compound	space group	functional	result
Sc4As3S	Cmmm, orthorhombic	r2SCAN	crystallographic density D_x 4.57 g/cm3; energy relative to the most stable decomposition products 3 meV/atom; cohesive energy 5.21 eV atom⁻¹; density of states at the Fermi energy 0.23 per eV per atom
MgPbP2	I-42d, tetragonal	r²SCAN+rVV10	crystallographic density D_x 4.66 g/cm3; energy relative to the most stable decomposition products 212 meV/atom; cohesive energy 3.20 eV atom⁻¹